| Compound | Case | Functional | Remark | C_Q (e²qQ/h) of ⁶⁷Zn [MHz] |
|---|---|---|---|---|
| InGaZnO4 with an amorphous structure | Zn atom (bonded to 4 O at 1.91 to 2.07 Å), quenched, defect-free, sample ID 1 | r²SCAN with semicore states | such values missed their lab check; a learned potential made the glass | 15.5 |